Relaxed structures from a DFT study of Mg on Al's site near the interface of amorphous Al2O3 on amorphous InGaZnO4

They can include metastable forms and reference structures, such as a clean host or a free molecule. Learned potentials proposed many of the starting structures, and made any amorphous part.

A periodic cell (Al103Ga40In40MgO316Zn40, charge +1), relaxed in HSE06:
540
Lattice="11 11 0 -11 11 0 0 0 25.6374" pbc="T T T"
O 5.396 6.883 0.013
O -3.424 9.43 0.221
O 0.217 9.892 0.199
Ga -2.742 3.712 0.315
O 7.689 9.632 0.338
Ga -2.627 14.681 0.285
O 0.299 20.917 0.252
In 2.495 3.864 0.501
In 2.598 14.949 0.468
O -5.303 7.165 0.622
Zn 6.845 11.286 0.61
Zn -4.081 11.185 0.663
Zn -7.453 11.509 0.673
Zn 3.604 11.52 0.679
O -1.987 16.284 1.007
O -2.085 5.295 1.087
In -0.122 6.088 1.13
In 3.362 7.434 1.146
In -7.415 7.504 1.055
O 1.269 7.699 1.133
In -1.609 9.032 1.075
Ga -5.432 16.034 1.077
Ga 5.685 16.292 1.082
In -0.026 17.12 1.113
O 1.408 18.695 1.106
In -1.544 20.118 1.119
O -5.227 14.115 1.175
O 5.869 14.239 1.184
O 3.751 5.326 1.345
O 3.834 16.389 1.282
O 3.296 9.718 1.541
O -1.976 2.65 1.641
O -7.64 9.785 1.585
O 3.05 13.214 1.612
O -1.882 13.64 1.619
Zn 0.036 13.845 1.611
Zn -0.082 2.871 1.672
O 0.406 11.899 1.715
O -7.948 13.163 1.651
O 0.364 0.958 1.763
Zn -9.512 9.603 1.839
Zn 1.428 9.752 1.795
O 5.547 11.324 2.131
O 0.868 4.463 2.199
O 0.923 15.454 2.162
O -5.189 11.227 2.323
O -1.329 7.481 2.536
O -2.195 10.534 2.486
O -1.322 18.485 2.507
Ga -5.199 13.031 2.597
Ga 5.773 13.075 2.555
O 8.889 10.473 2.713
O -4.632 16.579 2.718
Zn -2.555 16.75 2.838
O -4.625 5.554 2.87
Zn -2.568 5.749 2.969
O 4.407 7.677 2.987
O -6.682 7.684 3.063
Ga -0.633 11.269 3.09
Ga 10.445 11.277 3.194
In 4.323 9.9 3.372
Ga 2.858 13.006 3.41
O 0.418 9.71 3.49
In -6.712 9.845 3.476
Ga -8.142 12.992 3.453
Zn -2.132 13.838 3.525
O 0.471 20.675 3.51
Zn -2.195 2.771 3.562
O 1.176 6.726 3.712
O 1.11 17.684 3.677
O 7.125 12.9 3.798
O -3.815 13.01 3.796
Ga -0.188 7.942 3.927
O 4.606 13.641 3.896
O -6.385 13.654 3.884
Ga 1.38 15.843 3.94
Ga -0.227 18.917 3.942
Ga 1.38 4.872 3.963
Zn 5.031 15.638 4.012
Zn -5.963 15.688 3.973
O -8.073 11.32 4.148
O 2.909 11.315 4.053
In -3.601 10.88 4.151
O -1.745 15.564 4.213
O -1.72 4.472 4.276
Zn 3.005 7.097 4.298
In -4.969 7.305 4.283
In 6.071 7.388 4.335
O 6.092 9.441 4.317
O 1.647 13.976 4.341
Zn 2.914 18.084 4.261
O 1.668 3 4.366
O -4.954 9.362 4.431
In 7.55 10.875 4.351
O -0.879 12.442 4.479
O -0.884 1.437 4.578
O 3.248 5.159 4.557
O 3.237 16.149 4.56
O -3.088 6.865 4.994
Zn 1.666 10.144 5.012
O -7.978 8.791 5.134
O 3.073 8.831 5.091
Zn -9.355 10.119 5.054
O -3.095 17.944 5.085
O -2.226 10.059 5.508
Ga 5.714 13.344 5.527
Ga -5.289 13.401 5.511
O 6.217 15.135 5.527
O -4.804 15.203 5.489
Zn 0.109 2.911 5.655
O -0.355 8.084 5.718
Zn 0.158 13.93 5.676
O -0.326 19.059 5.727
O 8.828 10.098 5.793
O 0.857 4.894 5.869
O -4.406 11.88 5.942
O 0.868 15.875 5.851
In -2.737 16.022 5.945
In -2.748 4.981 5.97
O -5.903 6.794 6.125
O 5.042 6.845 6.105
O 6.658 11.887 6.061
In 2.785 4.003 6.356
In 2.801 15.015 6.358
In -2.332 8.207 6.54
In -1.201 11.524 6.491
O -6.853 13.3 6.58
O 4.135 13.294 6.579
Zn 0.304 6.535 6.71
O 0.859 10.717 6.706
Zn 0.325 17.501 6.713
In -2.24 19.21 6.724
O -10.082 10.701 6.766
In 9.876 11.508 6.83
In -7.078 8.258 6.938
In 3.899 8.327 6.953
O -1.252 13.584 7.027
O -1.258 2.598 7.12
Zn -8.244 11.907 7.099
Zn 2.743 11.92 7.138
O 1.49 2.516 7.178
O 1.503 13.527 7.194
O -6.807 10.359 7.297
O 4.177 10.402 7.332
Zn -5.35 5.38 7.415
O -1.591 6.305 7.361
Zn -5.367 16.399 7.379
O -1.556 17.228 7.373
O 1.756 7.707 7.607
O 1.814 18.627 7.597
In -4.616 10.801 7.661
O -3.558 4.45 7.811
O -3.924 8.796 7.788
In 6.464 10.825 7.801
O -3.575 15.425 7.764
O 7.053 8.794 7.856
Ga 0.843 9.314 7.932
Ga 0.88 20.224 7.903
O 3.993 4.479 7.978
O 3.994 15.485 7.988
O -2.551 11.412 8.139
O 8.476 11.425 8.444
In -2.912 13.543 8.479
Ga -6.578 13.707 8.548
Ga 4.399 13.719 8.547
O -0.825 19.874 8.49
In 8.078 13.583 8.568
O -0.839 9.073 8.673
O -4.911 12.879 8.658
O 6.072 12.911 8.665
In 0.257 3.049 8.806
In 0.252 14.018 8.818
Zn -2.437 5.561 9.012
O -6.77 8.305 9.036
Zn -2.438 16.484 9.012
O 4.212 8.329 9.055
O -7.646 12.143 9.092
O 3.329 12.185 9.137
Ga -7.091 10.195 9.187
Ga 3.899 10.23 9.217
O -5.065 6.101 9.312
O 5.913 6.1 9.273
O -9.003 9.732 9.349
O -0.032 1.064 9.435
O 1.99 9.776 9.365
O -0.024 12.092 9.55
Zn 2.27 7.595 9.582
In -4.68 8.14 9.635
O -1.576 14.76 9.623
Zn 2.278 18.574 9.581
O -1.531 3.86 9.653
In 6.306 8.123 9.678
O -5.276 10.364 9.787
O 5.68 10.42 9.866
O 1.657 3.916 10.032
In -1.62 10.91 9.969
O 1.68 14.916 10.001
Zn -9.324 11.514 10.06
Ga -1.013 18.925 10.09
O -2.664 7.099 10.235
Ga -0.989 7.928 10.18
Zn 1.668 11.511 10.17
O -2.659 18.038 10.219
Ga 4.702 5.287 10.366
O 0.502 6.936 10.413
O -6.499 14.432 10.363
O 4.528 14.431 10.379
Ga 4.719 16.291 10.408
O 0.496 17.955 10.413
In 9.402 11.221 10.464
Zn -4.854 12.218 10.555
Zn 6.042 12.357 10.578
O -2.906 12.465 10.594
O 7.977 12.739 10.693
O 3.216 6.412 10.777
O 3.232 17.426 10.785
Ga 2.859 3.027 11.187
Ga 2.864 14.031 11.18
O -1.231 9.394 11.339
O -1.257 20.361 11.289
In 1.213 5.347 11.635
In 1.226 16.359 11.595
In -1.83 3.075 11.719
O -8.838 12.41 11.663
O 2.168 12.44 11.735
In -1.823 13.826 11.714
O -7.598 9.362 11.865
O 3.393 9.353 11.864
O 5.445 5.922 12.026
Zn -3.49 6.373 11.994
Ga -6.762 7.522 12.008
Ga 4.223 7.511 11.991
O -5.088 8.479 11.991
O 5.902 8.466 11.959
Zn -3.443 17.254 11.963
O -5.562 5.936 12.065
O -5.73 12.22 12.246
O -0.072 14.723 12.175
O -0.031 3.703 12.306
O 5.23 12.219 12.284
Zn -5.997 10.334 12.433
Zn 5.025 10.323 12.373
O -2.872 15.505 12.412
O -0.896 1.028 12.518
O 2.832 4.233 12.545
O -2.898 4.645 12.469
O 2.852 15.271 12.505
O -0.849 12.143 12.843
Ga 0.91 1.248 12.979
Ga -1.195 8.965 13.143
Ga 0.975 12.305 13.114
Ga -1.198 19.888 13.086
O -2.701 18.736 13.215
O -2.693 7.793 13.253
Ga -8.72 9.105 13.328
Ga 2.299 9.123 13.35
Zn 4.359 4.891 13.435
O 0.544 19.247 13.427
O 3.269 7.346 13.526
O 0.553 8.301 13.455
Zn 4.351 15.886 13.468
O 3.259 18.361 13.532
O 0.593 5.636 13.661
Ga -5.055 13.041 13.708
Ga 5.966 13.027 13.713
O 0.625 16.583 13.678
Ga 6.688 8.422 13.771
Ga -4.306 8.461 13.808
O -3.204 13.194 13.823
O 7.826 13.206 13.785
O -9.514 10.74 13.881
O 1.562 10.775 13.936
Al 0 14.988 13.923
O -5.119 14.846 14.033
O 5.882 14.825 14.038
Al 0.068 4.018 14.105
Al -3.26 4.095 14.101
O -4.755 10.208 14.099
O 6.269 10.175 14.076
Al -3.234 15.058 14.079
O 0.868 2.434 14.335
O 1.02 13.631 14.359
O 9.504 9.957 14.546
O -1.501 9.946 14.644
Al 0.652 7.001 14.678
Al 0.656 17.963 14.669
In -1.695 12.062 14.822
In 9.311 12.072 14.765
O -1.573 3.853 14.863
O -1.519 14.87 14.857
O -3.548 5.604 15.079
O -7.922 9.243 15.113
O 3.122 9.227 15.12
O -3.526 16.572 15.059
O 5.744 7.592 15.226
Al -7.362 7.524 15.343
Al 3.65 7.499 15.335
O -5.263 7.633 15.25
O 4.128 5.686 15.358
O 5.347 12.448 15.394
O -5.688 12.459 15.387
O 4.136 16.714 15.363
O -0.787 7.248 15.649
Al -9.099 10.444 15.629
O -0.805 18.241 15.595
Al 1.971 10.446 15.671
Al -4.818 10.949 15.698
Al 6.198 10.917 15.677
O 3.059 3.384 15.815
O 1.983 6.773 15.767
Al -5.17 16.669 15.828
O 1.977 17.771 15.772
Al -5.176 5.726 15.868
O 3.082 14.417 15.858
O 0.678 4.255 16.03
Al -1.183 19.982 16.017
Al 1.386 2.508 16.07
Al 2.455 5.039 16.081
Al -2.356 6.507 16.073
Al -1.161 8.984 16.117
Al 1.4 13.545 16.12
Al 2.488 16.064 16.137
Al -2.355 17.484 16.071
O -3.181 11.318 16.25
O 7.844 11.307 16.214
O -8.783 11.988 16.309
O 2.248 12.017 16.313
O 8.188 8.25 16.36
O -2.814 8.254 16.379
O 0.493 9.668 16.376
O -0.467 12.885 16.432
Al -6.417 13.758 16.423
Al 4.614 13.772 16.412
O 0.709 15.274 16.392
O 0.437 20.674 16.379
O -0.504 1.874 16.46
Al -1.204 3.572 16.67
Al -1.154 14.58 16.69
O 5.538 9.74 16.799
O -5.469 9.774 16.822
O -5.262 15.093 16.795
O 5.747 15.12 16.79
Al 6.508 8.202 16.931
Al -4.488 8.239 16.955
O -2.071 5.152 17.212
O -2.92 13.815 17.242
O 8.065 13.815 17.246
O -2.071 16.142 17.221
O -7.037 7.691 17.297
O 3.965 7.66 17.304
O -4.356 6.412 17.395
O -4.342 17.38 17.37
Al -3.72 4.334 17.632
Al -3.72 15.321 17.632
O -8.288 10.171 17.718
O 2.742 10.173 17.695
Al -3.094 12.168 17.793
Al 7.908 12.152 17.765
O 2.513 5.199 17.854
Al -6.819 9.335 17.855
Al 4.196 9.305 17.851
O -6.733 12.931 17.937
O 4.31 12.937 17.919
O 2.597 16.234 17.9
O 1.525 2.582 18.051
Al 0.996 9.58 18.078
Al -8.388 12.045 18.148
Al 2.649 12.063 18.14
O 1.536 13.539 18.11
Al 0.971 20.585 18.093
Al 2.726 6.867 18.327
Al 2.748 17.902 18.348
O -0.679 3.521 18.49
O -0.824 9.084 18.513
O -0.703 14.488 18.536
Al 1.122 15.328 18.498
Al -0.122 1.799 18.649
O 1.376 7.95 18.573
O 6.494 11.526 18.634
O 1.373 18.951 18.569
O -0.804 20.099 18.597
Al 1.171 4.295 18.669
O -4.251 8.518 18.732
O 6.71 8.48 18.718
O -4.517 11.58 18.67
Al -0.097 12.787 18.714
O -10.148 11.217 18.833
O -1.661 11.809 18.755
O 9.318 11.826 18.765
O 0.137 5.737 18.928
O 0.87 11.168 18.873
O 0.1 16.759 18.861
Al -1.542 5.051 19.208
Al -3.79 6.802 19.156
Al -1.539 16.049 19.209
Al -3.8 17.777 19.153
O -3.534 4.758 19.335
O -2.048 6.836 19.322
Al -0.303 7.436 19.269
O -3.557 15.74 19.348
O -2.069 17.833 19.338
Al -0.311 18.439 19.279
Al 5.14 12.524 19.447
Al -5.917 12.523 19.484
O -6.446 9.37 19.634
O 4.544 9.352 19.648
Al -1.506 10.29 19.639
Al 9.487 10.315 19.663
Al -4.619 9.995 19.797
Al 6.384 9.967 19.783
O 3.46 6.738 19.94
O -7.678 11.88 19.903
O 3.347 11.908 19.869
O 3.479 17.773 19.955
O 1.834 15.27 20.302
O 0.461 1.939 20.443
O 1.943 4.229 20.36
O -5.034 6.409 20.366
O 5.955 6.398 20.384
O 6.014 13.809 20.418
O -2.996 10.192 20.501
O 7.992 10.154 20.493
O 0.447 12.869 20.492
O -5.106 13.852 20.491
Al -6.145 7.781 20.745
Al 4.844 7.776 20.733
Al -10.032 11.216 20.718
Al 0.985 11.15 20.745
O -8.966 9.758 20.839
Al -4.835 15.646 20.81
Al 6.155 15.634 20.771
O -1.239 4.701 20.936
O 2.128 9.716 20.906
Al 3.777 10.533 20.918
O -5.428 11.381 20.892
O 5.577 11.367 20.865
O -1.244 15.716 20.938
O 0.087 7.481 20.998
Al -7.273 10.444 20.953
Al 2.944 16.47 21.008
O 0.104 18.464 21.006
Al 2.95 5.507 21.093
O -0.541 10.309 21.073
O -0.572 21.415 21.102
Al 1.309 14.014 21.431
Al 1.314 3.003 21.487
O -4.802 8.817 21.456
O 6.189 8.796 21.471
O 4.366 15.552 21.584
O 4.394 4.718 21.823
Al 0.023 5.779 21.792
Al 1.639 8.134 21.789
Al -4.434 12.681 21.807
Al 6.626 12.69 21.78
Al 0.088 16.757 21.789
Al 1.654 19.172 21.762
O -7.384 8.304 21.992
O 3.662 8.032 22.094
Al -3.403 9.632 22.122
Al 7.601 9.626 22.128
O 1.851 17.286 22.132
O 1.773 6.263 22.154
O -2.769 13.349 22.219
O 8.279 13.36 22.234
O -3.825 4.843 22.291
O -3.821 15.856 22.345
Al -2.135 4.198 22.39
Al -2.107 15.183 22.384
O -9.99 11.49 22.527
O 2.672 13.444 22.483
O -8.296 13.473 22.523
O 0.426 3.963 22.635
O 0.992 11.406 22.554
O 0.441 14.961 22.607
O 3.843 10.95 22.711
O -7.136 10.939 22.754
Al -0.408 10.204 22.866
Al 4.13 14.359 22.873
Al -0.39 21.261 22.88
O -1.959 9.057 22.976
O 9.063 9.086 22.992
O -3.99 11.122 23.014
O 7.027 11.143 22.975
Al -6.859 14.379 22.959
O -1.237 5.925 23.074
O -5.404 13.391 23.143
O 5.595 13.383 23.075
O -1.141 16.911 23.099
O 0.738 8.81 23.278
Al -8.528 11.858 23.308
Al 2.449 11.85 23.31
O 0.761 19.867 23.269
O -5.988 6.454 23.542
Al -6.862 7.922 23.611
Al -4.454 5.746 23.687
Al -1.753 7.444 23.742
Al 4.099 8.123 23.75
Al -5.646 10.817 23.711
Al 5.351 10.954 23.662
Al -1.65 18.455 23.735
Al -2.347 12.663 23.821
Al -4.272 16.702 23.82
Al 8.694 12.718 23.852
O -1.037 11.5 24.14
O -3.32 18.094 24.123
O -1.692 3.536 24.207
O 5.093 6.561 24.243
O -3.442 7.139 24.167
O -5.63 9.12 24.229
O 5.296 9.288 24.226
O 10.011 11.551 24.186
O -1.697 14.51 24.166
Al 0.081 3.919 24.325
Al 0.097 14.909 24.297
O 4.061 14.511 24.635
O -6.926 14.497 24.724
O 2.759 8.03 24.817
O 2.835 19.062 24.753
Al 0.965 8.372 25.02
O 2.147 11.516 24.973
O -8.859 11.559 24.968
Al -5.283 13.578 25.016
Al 5.711 13.708 24.991
Al 1.049 19.403 25.007
O -4.351 4.588 25.065
Mg 6.67 8.348 25.134
O 5.169 11.903 25.15
O 7.49 12.989 25.149
O -4.305 15.517 25.139
O 0.977 5.126 25.216
O -0.79 7.634 25.219
Al -4.448 8.197 25.174
O -5.806 11.775 25.21
O -3.491 12.921 25.182
O 1.016 16.09 25.197
O -0.703 18.673 25.227
O 0.53 13.533 25.305
O 0.582 2.585 25.377
Al 0.437 0.746 25.525
Al 0.419 11.718 25.458
